* Pd9Al2Te in P4/mmm: DFT-r2SCAN (remark: metallic, and in good metals electrons carry most of the heat) bulk-to-shear modulus ratio 3.64, longitudinal wave speed cL 4.70 km s⁻¹, transverse wave speed cT 2.11 km s⁻¹, vm 2.38 km s⁻¹, Debye temperature θD 286 K, theoretical minimum κL 0.81 W m-1 K-1
* RbKS in Pnma: r²SCAN+rVV10 bulk-to-shear modulus ratio 2.09, longitudinal wave speed cL 3.59 km s⁻¹, transverse wave speed cT 1.94 km s⁻¹, vm 2.17 km s⁻¹, Debye temperature θD 204 K, theoretical minimum κL 0.42 W m-1 K-1
* CaFeF6 in P-1: r²SCAN+U bulk-to-shear modulus ratio 1.18, longitudinal wave speed cL 3.48 km s⁻¹, transverse wave speed cT 2.19 km s⁻¹, vm 2.41 km s⁻¹, Debye temperature θD 299 K, theoretical minimum κL 0.76 W m-1 K-1
* CoU2S5 in C2/c: DFT-r2SCAN bulk-to-shear modulus ratio 2.19, longitudinal wave speed cL 4.10 km s⁻¹, transverse wave speed cT 2.18 km s⁻¹, vm 2.44 km s⁻¹, Debye temperature θD 269 K, theoretical minimum κL 0.64 W m-1 K-1
* TiV2Pd in P4_2/mmc: DFT-r2SCAN (remark: metallic, and in good metals electrons carry most of the heat) bulk-to-shear modulus ratio 1.98, longitudinal wave speed cL 5.79 km s⁻¹, transverse wave speed cT 3.18 km s⁻¹, vm 3.54 km s⁻¹, Debye temperature θD 432 K, theoretical minimum κL 1.1 W m-1 K-1
* CaLaGa3OS6 in P2_1: DFT-r2SCAN bulk-to-shear modulus ratio 1.96, longitudinal wave speed cL 5.22 km s⁻¹, transverse wave speed cT 2.87 km s⁻¹, vm 3.20 km s⁻¹, Debye temperature θD 341 K, theoretical minimum κL 0.78 W m-1 K-1
* ErAlGe in Cmcm: DFT-r2SCAN (remark: metallic, and in good metals electrons carry most of the heat) bulk-to-shear modulus ratio 1.44, longitudinal wave speed cL 4.85 km s⁻¹, transverse wave speed cT 2.91 km s⁻¹, vm 3.22 km s⁻¹, Debye temperature θD 355 K, theoretical minimum κL 0.81 W m-1 K-1
* BaCaMnS3 in Pnma: DFT-r2SCAN bulk-to-shear modulus ratio 2.06, longitudinal wave speed cL 4.71 km s⁻¹, transverse wave speed cT 2.56 km s⁻¹, vm 2.85 km s⁻¹, Debye temperature θD 293 K, theoretical minimum κL 0.65 W m-1 K-1